| Formula | System | Theory | Remark | Result |
|---|---|---|---|---|
| an O vacancy with added S near the interface of orthorhombic Hf0.5Zr0.5O2(100) on amorphous SiO2 | 0.7 Å into the orthorhombic Hf0.5Zr0.5O2 from interface 1 | TASK | one site in one model; the same calculation in HSE06 missed its lab check | (+2/0) charge transition level above the VBM of orthorhombic Hf0.5Zr0.5O2 1.71 eV |
| missing oxygen atom near the interface of o-Hf0.5Zr0.5O2(100) on a-Al2O3 | d = 2.1 Å from interface 1 into the orthorhombic Hf0.5Zr0.5O2 layer, nearest neighbours 2 Hf, 1 Zr | HSE06 | one site in one model; this method missed its lab check | (+2/+1) charge transition level above the VBM of orthorhombic Hf0.5Zr0.5O2 4.11 eV; (+2/+1) defect level below EC of o-Hf0.5Zr0.5O2 1.46 eV; E(+2/+1) − EV, with EV of amorphous Al2O3 3.82 eV; thermodynamic transition level (+2/+1), energy below the conduction band minimum of amorphous Al2O3 1.62 eV; (+1/0) charge transition level above the VBM of orthorhombic Hf0.5Zr0.5O2 4.44 eV; (+1/0) defect level below EC of o-Hf0.5Zr0.5O2 1.13 eV |